With HISS, we obtain for V_O near the Al$_{2}$O$_{3}$/GaN(0001) interface (1.1 Å into amorphous Al$_{2}$O$_{3}$ from interface 2 (N face, (000$\bar{1}$), of GaN), site bonded to 3 Al) (remark: one site in one model; the defect moves or rebonds away from this site; the same calculation in HSE06 missed its lab check) a spacing of the (q/q−1) and (q+1/q) charge transition levels, U_eff = ε(q/q−1) − ε(q+1/q), at q = 0 of 2.51 eV.